bare TiN(100), reaction MoO2Cl2 → MoO2Cl* + Cl* at a full inhibitor layer of methanesulfonic acid (bound by MeSO3H → CH3SO3* + ½ H2; 5.6 per nm²), 1.78 nm² cell, gas at 10 Pa
functional: transition-state theory on r2SCAN+rVV10
remark: not checked against measurements; from a constrained structure, not a true saddle; its electronic state is in doubt; with estimated vibrations
log10 of the prefactor of the reaction from the adsorbed state in s⁻¹ (400 °C): 10.5
log10 of the rate constant of the reaction from the adsorbed state in s⁻¹ (400 °C): -25.9

a-Si₃N₄ with an areal density of 4.3 per nm² for NH₂ and 4.3 per nm² for NH, reaction N-H* + HfCl4 → N-HfCl3* + HCl at a full inhibitor layer of pinacolborane (bound by HBpin + H* → BC6H12O2* + H2; 1.7 per nm²), 1.16 nm² cell, gas at 10 Pa
functional: transition-state theory on HSE06-D3(BJ)//r2SCAN+rVV10
remark: not checked against measurements; its edge-sharing tetrahedra may be unusually reactive; one patch of a glass that a learned potential made; the separated products may be too high; the slab has a lower form; with estimated vibrations
Arrhenius activation energy of desorption of the gaseous product (250 °C): 0.55 eV
log10 of the rate constant of desorption of the gaseous product in s⁻¹ (250 °C): 10.5

amorphous SiO2 with 4.1 OH per nm², reaction [C6H5O3P]H* + MoO2Cl2 → [C6H5O3P]MoO2Cl* + HCl at a full inhibitor layer of phenylphosphonic acid (bound by PhPO3H2 + OH* → PC6H6O3* + H2O; 3.4 per nm²), 1.45 nm² cell, gas at 10 Pa
functional: transition-state theory on optB88-vdW//r2SCAN+rVV10
remark: not checked against measurements; one patch of a glass that a learned potential made; the slab has a lower form; with estimated vibrations
Arrhenius activation energy of the reaction from the adsorbed state (400 °C): 1.16 eV
log10 of the rate constant of the reaction from the adsorbed state in s⁻¹ (400 °C): 4.5
log10 of the reaction probability per collision (400 °C): -5.4

amorphous Al2O3 with 7.2 F per nm², HfCl4 adsorbed on a full inhibitor layer of aniline (bound by aniline → aniline*; 0.9 per nm²), 1.11 nm² cell
functional: ωB97M-V//r2SCAN+rVV10
remark: not checked against measurements; one patch of a glass that a learned potential made; the slab has a lower form
molecular adsorption energy (negative if bound): -1.55 eV

clean Ru(0001) surface, reaction MeSO3H → CH3O3S* + H* (by C-H scission; MeSO3H = methanesulfonic acid), 1.01 nm² cell
functional: r2SCAN+rVV10
Bader charge of the reacting Ru atom at the transition state: -0.02 e
Bader charge of the reacting C atom at the transition state: -0.28 e
Bader charge of the reacting H atom at the transition state: 0.06 e

chlorinated m-HfO₂(-111) (2.3 terminal Cl/nm², 6.9 bridging Cl/nm²), MoF6 adsorbed, 1.31 nm² cell
functional: r2SCAN+rVV10
remark: not checked against measurements; includes the strain of a crowded layer
molecular adsorption energy (negative if bound): -0.33 eV

bare Mo(110), reaction MoO2Cl2 → MoO2Cl* + Cl* at a full inhibitor layer of phenylphosphonic acid (bound by PhPO3H2 → PC6H6O3* + ½ H2; 2.0 per nm²), 1.54 nm² cell, gas at 10 Pa
functional: transition-state theory on r2SCAN+rVV10
remark: not checked against measurements; an unconfirmed saddle; other bonds change too; with estimated vibrations
Arrhenius activation energy of the reaction from the adsorbed state (400 °C): 0.98 eV
log10 of the prefactor of the reaction from the adsorbed state in s⁻¹ (400 °C): 13.2
log10 of the rate constant of the reaction from the adsorbed state in s⁻¹ (400 °C): 5.9
log10 of the reverse rate constant in s⁻¹ (400 °C): 10.0
log10 of the forward rate per site in s⁻¹, ignoring the reverse reaction (400 °C): 4.2

bare W(110), reaction MoCp2H2 → C10H11Mo* + H* (by C-H scission; MoCp2H2 = bis(cyclopentadienyl)dihydridomolybdenum) at a full inhibitor layer of butanethiol (bound by BuSH → C4H9S* + ½ H2; 6.1 per nm²), less one molecule per cell,, 1.48 nm² cell
functional: rev-vdW-DF2//r2SCAN+rVV10
remark: not checked against measurements; the inhibitors move aside, over an unknown barrier; the reference layer relaxed to a lower form
reaction energy (from the separated reactants to the adsorbed products): 0.32 eV

wz-CoO(0001) with 5.7 bridging OH nm⁻², as a model of the native oxide on cobalt, reaction C3H9Si* + H2O → C3H10OSi + H* at a full inhibitor layer of (dimethylamino)trimethylsilane (bound by SiMe3(NMe2) + H* → SiC3H9* + C2H7N; 2.8 per nm²), 1.40 nm² cell, gas at 10 Pa
functional: transition-state theory on r2SCAN+rVV10
remark: this method missed its lab check on layers' densities and losses; a higher saddle may lie on the way; a lower path may exist; includes a rearrangement of the surface; the saddle covers only part of the step; with estimated vibrations
log10 of the net rate per site in s⁻¹, ignoring competing reactions (150 °C): -10.5
log10 of the net rate per site in s⁻¹, ignoring competing reactions (250 °C): -8.4
log10 of the net rate per site in s⁻¹, ignoring competing reactions (350 °C): -7.0
log10 of the net rate per site in s⁻¹, ignoring competing reactions (450 °C): -6.0

clean Co(0001) surface, reaction Hf(NMe2)4 → Hf(NMe2)3* + NMe2* (Hf(NMe2)4 = tetrakis(dimethylamido)hafnium) at a full inhibitor layer of butylphosphonic acid (bound by BuPO3H2 → PC4H10O3* + ½ H2; 5.4 per nm²), 1.47 nm² cell, gas at 10 Pa
functional: transition-state theory on r2SCAN+rVV10
remark: not checked against measurements; a surface atom is drawn up, over an unknown barrier; from a constrained structure, not a true saddle; the final products' energy is unknown; the top may be a constrained point on the way into the layer; with estimated vibrations
log10 of the net rate per site in s⁻¹, ignoring competing reactions (150 °C): -58.8
log10 of the net rate per site in s⁻¹, ignoring competing reactions (250 °C): -48.6
log10 of the net rate per site in s⁻¹, ignoring competing reactions (350 °C): -41.6

hydroxylated monoclinic ZrO2(-111), with 4.5 bridging OH per nm², carrying the product of Ru(dmbd)(CO)3 → Ru(dmbd)(CO)2* + CO, reaction Ru(dmbd)(CO)2* + H2 → Ru(dmbd)(CO)(H2)* + CO, 1.33 nm² cell
functional: r2SCAN+rVV10
Ru-H distance at the transition state (a bond that the reaction forms): 2.28 Å
Ru-C distance at the transition state (a bond that the reaction breaks): 2.44 Å
lower bound on the transition state's imaginary frequency: 227 cm-1

clean Cu(100) surface, tetrakis(dimethylamido)hafnium adsorbed on a full inhibitor layer of aniline (bound by aniline → C6H6N* + ½ H2; 3.9 per nm²), 1.01 nm² cell
functional: r2SCAN+rVV10
shortest distance from the molecule's H to an inhibitor's C: 2.69 Å
height of the precursor's Hf above the undisturbed layer's top heavy atom: 2.8 Å
net Bader charge of the adsorbed molecule: 0.00 e

OH-terminated wurtzite ZnO(0001) with a bridging hydroxyl density of 5.6 nm⁻², reaction MoO2Cl2 → MoO2Cl* + Cl* at a full inhibitor layer of aniline (bound by aniline + OH* → C6H6N* + H2O; 4.9 per nm²), less one molecule per cell,, 1.44 nm² cell
functional: rev-vdW-DF2//r2SCAN+rVV10
remark: not checked against measurements; in the adsorbed product the ligand only bridges to the surface; other bonds change too; the polar slab has an unscreened field
reaction energy (from the separated reactants to the adsorbed products): -1.18 eV

clean Pt(111) surface, reaction [C4H7O]* + Hf(NMe2)4 → NMe2* + [C4H7O]Hf(NMe2)3* (Hf(NMe2)4 = tetrakis(dimethylamido)hafnium) at a full inhibitor layer of butanal (bound by butanal → C4H7O* + ½ H2; 5.4 per nm²), 1.67 nm² cell, gas at 10 Pa
functional: transition-state theory on optB88-vdW//r2SCAN+rVV10
remark: not checked against measurements; a structure isn't fully relaxed; from a constrained structure, not a true saddle; the final products' energy is unknown; the reference layer relaxed to a lower form; with estimated vibrations
log10 of the net rate per site in s⁻¹, ignoring competing reactions (150 °C): -36.1
log10 of the net rate per site in s⁻¹, ignoring competing reactions (250 °C): -30.4
log10 of the net rate per site in s⁻¹, ignoring competing reactions (350 °C): -26.4

disordered RuO2 layer on Ru(0001), with 3.8 OH per nm² (a model of ruthenium's native oxide), reaction C3H9Si* + H2O → C3H10OSi + H* at a full inhibitor layer of (dimethylamino)trimethylsilane (bound by SiMe3(NMe2) + H* → SiC3H9* + C2H7N; 2.5 per nm²), 1.57 nm² cell, gas at 10 Pa
functional: transition-state theory on optB88-vdW//r2SCAN+rVV10
remark: r2SCAN+rVV10 missed its lab check on layers' densities and losses; a higher saddle may lie on the way; a lower path may exist; its electronic state is in doubt; one patch of a glass that a learned potential made; the loss may only thin the layer; with estimated vibrations
log10 of the net rate per site in s⁻¹, ignoring competing reactions (150 °C): -13.5
log10 of the net rate per site in s⁻¹, ignoring competing reactions (250 °C): -10.9
log10 of the net rate per site in s⁻¹, ignoring competing reactions (350 °C): -9.1
log10 of the net rate per site in s⁻¹, ignoring competing reactions (450 °C): -7.8

amorphous WO₃ surface bearing 4.1 OH groups per square nanometer, a model of the native oxide on W metal, reaction O-H* + HfCl4 → O-HfCl3* + HCl at a full inhibitor layer of trimethoxy(propyl)silane (bound by Si(nPr)(OMe)3 + H* → SiC5H13O2* + CH4O; 2.0 per nm²), less one molecule per cell,, 1.46 nm² cell
functional: HSE06-D3(BJ)//r2SCAN+rVV10
remark: not checked against measurements; one patch of a glass that a learned potential made; other bonds change too
reaction energy (from the separated reactants to the adsorbed products): -0.82 eV
reaction energy (from the separated reactants to the separated products): -0.61 eV

clean Rh(111) surface, reaction [C6H5N]H* + Hf(NMe2)4 → [C6H5N]Hf(NMe2)3* + HNMe2 (Hf(NMe2)4 = tetrakis(dimethylamido)hafnium) at a full inhibitor layer of aniline (bound by aniline → C6H6N* + ½ H2; 3.0 per nm²), 0.99 nm² cell
functional: r2SCAN+rVV10
remark: r2SCAN+rVV10's magnetism here may be an artefact
reacting H-N distance at the transition state (shorter of two): 1.29 Å
reacting H-N distance at the transition state (longer of two): 1.32 Å
reacting Hf-N distance at the transition state (shorter of two): 2.27 Å
reacting Hf-N distance at the transition state (longer of two): 2.28 Å